Calculated properties

The reaction Mo(MeCp)(CO)2(NO) → O* + C8H7MoNO2* (Mo(MeCp)(CO)2(NO) = dicarbonyl(methylcyclopentadienyl)(nitrosyl)molybdenum) at a full inhibitor layer of butanethiol (bound by BuSH → C4H9S* + ½ H2; 6.1 per nm²) on pristine W(110) (1.48 nm² cell, gas at 10 Pa) was studied in transition-state theory on r²SCAN+rVV10 (remark: not checked against measurements; a structure isn't fully relaxed; from a constrained structure, not a true saddle; the final products' energy is unknown; the inhibitors move aside, over an unknown barrier; with estimated vibrations), where its log10 of the net turnover frequency in s⁻¹ at 150 °C, neglecting competing reactions equals -55.6, its log10 of the net turnover frequency in s⁻¹ at 250 °C, neglecting competing reactions equals -46.0 and its log10 of the net turnover frequency in s⁻¹ at 350 °C, neglecting competing reactions equals -39.4.